First-principles data

Crystal; Symmetry; System; Theory; Atomic volume [A^3/atom]
Ca2NI; #166; -3% axial strain in the [11-20] direction; PBEsol+D3(BJ); 21